Computed values

At the r²SCAN+rVV10 level, Ac1 As3 Ba3 [R3c] shows an enthalpy of formation of -1.51 eV atom⁻¹. According to r²SCAN+D3, Al2 Si4 Sr1 [Cmc2_1] (no spin) has an enthalpy of formation of -0.18 eV atom⁻¹. According to r²SCAN+rVV10, Fe1 Ru2 Sn1 [Fm-3m] has an enthalpy of formation of -0.12 eV atom⁻¹. According to r²SCAN, Ag2 Br3 Cl3 Pd1 [P31m] has an enthalpy of formation of -0.48 eV atom⁻¹.